Computed values

Formula & Space group & Case & Method & Remark & Result \\
\hline
orthorhombic CoFe$_3$Mn(100) & Imm2 & 3.6 Å thick film & r²SCAN & - & density of electronic states g(E) within roughly 0.2 eV on either side of the Fermi level 0.663 states/eV per atom; spin polarisation near the Fermi level -59.36 %; maximum local spin moment 3.876 μ_B \\
Ag8Au2Sn2BiSb3 & Fmm2 & - & rMS-RPBEl & doubtful: it includes the strain energy of another functional's geometry & ΔE$_f$ 0.03 eV per atom \\
tetragonal CuNi$_2$(001) & I4$_1$/amd & 10.5 Å thick film & MACE-MPA-0 (machine-learned potential) & - & E$_{surf}$ 1.92 J m⁻² \\
orthorhombic Co$_5$Cu$_2$(100) & Immm & 6.2 Å thick film & GGA-PBEsol & doubtful & spin polarisation near the Fermi level -73.46 % \\